At the r2SCAN+D3(BJ) level, ordered K0.5Na1.5O (Imma, orthorhombic) (remark: doubtful: it includes the strain energy of another functional's geometry) shows a formation energy of -1.30 eV per atom. At the MACE-MPA-0 (machine-learned potential) level, Rb2NiBr5 (I4mm) shows a formation energy of -1.20 eV per atom. According to r2SCAN+rVV10, Sn4Ge4SeS7 (P1) has a formation energy of -0.43 eV per atom. According to LDA, Ag4GeSb3Te8 (R-3m, rhombohedral) has a formation energy of -0.07 eV per atom. At the MACE-MPA-0+D3(BJ) (machine-learned potential) level, O8SeTe3 (Pm, monoclinic) (remark: doubtful: it relaxed to a cell whose proportions differ from the given one's by over 8%) shows a formation energy of -1.13 eV per atom. According to r²SCAN, FeNi2Rh8Ru (Cm, monoclinic) has a formation energy of 0.01 eV per atom. At the HSE06 level, ordered In0.375Ga0.125Al0.5Sb (Pm, monoclinic) shows a formation energy of -0.24 eV per atom. According to MACE-MPA-0 (machine-learned potential), C3Cr2Y2 (C2/m, monoclinic) has a formation energy of -0.37 eV per atom.